We ran DFT-PBEsol on a (111)-oriented surface of nickel disilicide in Fm3̄m (18.7 Å film) and found that its density of states within about 0.2 eV of the Fermi level is 0.313 states/eV per atom. We ran DFT-r2SCAN on SrAuSi₃ in I4mm and found that its density of states within about 0.4 eV of the Fermi level is 0.250 states/eV per atom. When Cd_Bi in K₃BiO₃ in P2₁3 (1 in 4) is calculated with PBE+D3(BJ), the calculated widest gap near the Fermi level is 2.430 eV and the calculated gap between filled and empty levels is 0.000 eV. We ran optB88-vdW on TaNbMo2Se8 in Pmm2 and found that its density of states within about 0.4 eV of the Fermi level is 0.382 states/eV per atom and its highest zone-centre vibration of the computed cell is 321.4 cm⁻¹.